Task: estimate the r²SCAN result for ruthenium on aluminum nitride (10-10).
Answer: interface energy 3.31 J/m²

Task: estimate the r²SCAN result for Hf2Cu on Si(001).
Answer: interface energy -0.11 J/m²

Task: estimate the r²SCAN result for divanadium hydride on 3C-SiC(110).
Answer: interface energy 0.91 J/m²

Q: What does r²SCAN give for HfAl3 on 3C-SiC(001)?
A: The interface energy is 2.24 J/m².